DFT results

| Formula | Space group | Functional | Remark | Highest zone-center phonon [cm⁻¹] |
|---|---|---|---|---|
| rhombohedral ZnCuCoSr | No. 160 | HSE06 | without LO-TO splitting | 204 |